Calculated properties

RPBE on r2SCAN geometries predicts that Pt on Hf's site in amorphous Hf41Si11N48 (mean over sites) (remark: not checked against measurements; a learned potential made the glass; some hops differ from the host atom's; some hops don't start from their lowest state; some hops end in hardly any well; sites were chosen for an easy hop of the host's atom) has an activation energy of the vacancy hop relative to that of Hf itself (difference in barriers minus vacancy binding) of 0.04 eV.